We ran rev-vdW-DF2 on CrMn2Se6 [C2/m] and found that its density is 5.870 g/cm³, its mean distance to the nearest neighbour is 2.463 Å, its lattice constant a is 12.79 Å, its lattice constant b is 3.505 Å, its lattice constant c is 8.275 Å and its β of the conventional cell is 104.2 °.
When VAg3 [P63/mmc] is calculated with DFT-r2SCAN, the density is 9.056 g/cm³, the mean distance to the nearest neighbour is 2.871 Å, the lattice constant a is 5.827 Å, the lattice constant c is 4.671 Å and the mean distance from the Ag site to its 12 nearest neighbours is 2.897 Å.